formula & symmetry & case & theory & remark & result & measured \\
\hline
rhombohedral CoFe intermetallic & R$\bar{3}$m & (10$\bar{1}$0) slab, slab thickness = 3.6 Å & PBEsol & - & net magnetization 2.25 μB per atom & - \\
cobalt disilicide & - & (110)-oriented slab, roughly 9 angstroms thick & PBE & - & N(E) within ~0.2 eV of E$_F$ 0.547 states/eV per atom & - \\
L12 FeCu$_3$ & - & - & PBE & not the ground state; doubtful: it includes the strain energy of another functional's geometry & enthalpy of mixing ΔH$_{mix}$ with respect to pure Fm$\bar{3}$m copper and Fm$\bar{3}$m iron 179.3 meV per atom & - \\
monoclinic ordered In$_{0.5}$Ga$_{0.25}$Al$_{0.25}$P (0 1 0) & Cm & slab thickness = 6.0 Å & MACE-MPA-0 (machine-learned potential) & - & specific surface energy 0.57 J/m2 & - \\
NiBr2 & R-3m & sheet, 1 layer & PBE+D3(BJ) & - & electron affinity 5.15 eV & - \\
α-quartz germanium oxide & P3$_2$21 & - & HSE06@PBE & - & theoretical largest energy gap near the Fermi level 5.048 eV; theoretical electronic gap between occupied and empty levels 5.048 eV & band gap 6.6 eV (hexagonal, quartz type) \\
monoclinic ordered In$_{0.25}$Ga$_{0.75}$Se & Cm & two-dimensional crystal, 2 ML & LDA & - & hole eff. mass (directional harmonic avg.) 1.755 m_0 & - \\
rutile molybdenum dioxide (0 0 1) & - & slab thickness = 6.3 Å & PBEsol & doubtful: the cells may differ in a second way, such as a distortion that only some of them made, so their differences needn't come from the stated change & net magnetization 0.00 μB per atom & - \\
Lu2AgCuS4 & Pm & - & PBEsol & - & a 6.175 Å; b lattice parameter 3.864 Å; c 6.715 Å; theoretical density 6.732 g/cm^3; mean nearest-neighbour distance 2.406 Å; mean separation ⟨d⟩ between copper and its 4 closest neighbors 2.318 Å & - \\
monoclinic ordered LiGa$_{0.5}$Al$_{0.5}$O$_2$ (0 1 0) & C2/m & slab thickness = 5.8 Å & HSE06@PBE & - & ionization potential (IP) 7.60 eV & - \\
1T-hafnium disulphide & - & two-dimensional crystal, 5 ML & PBE+D3(BJ) & - & electron affinity 5.23 eV & - \\
trigonal Rb$_2$PdC$_2$ (rubidium palladium carbide) & P$\bar{3}$m1 & (11$\bar{2}$0) slab, slab thickness = 10.9 Å & r²SCAN & - & electron affinity 0.97 eV & - \\